Computed values

formula, space group, functional, energy of mixing from HfSnGe2O8 and HfSnSi2O8 in the I-4 structure [meV/atom]
HfSnSiGeO8, I-4, r²SCAN, 10.49